Calculated properties

Formula & Symmetry & Theory & Formation energy [eV/atom] \\
\hline
CsNa$_{2}$BS$_{3}$ & #59 & r2SCAN+rVV10 & -1.2 \\
yttrium palladium fluoride YPdF$_{5}$ & #2 & DFT-r2SCAN & -3.1 \\
Y2NiAl2 & Immm & DFT-r2SCAN & -0.5 \\
Ba$_{5}$NiAu intermetallic & #15 & DFT-r2SCAN & -0.1 \\
LiAgInF5 & C2/c & DFT-r2SCAN & -2.5 \\
cesium cadmium fluoride Cs$_{6}$CdF$_{8}$ & #148 & DFT-r2SCAN & -2.8 \\
Pu$_{2}$I$_{2}$Cl$_{3}$ & #12 & r2SCAN+rVV10 & -2.1 \\
iridium platinum phosphide IrPtP & #216 & DFT-r2SCAN & -0.4 \\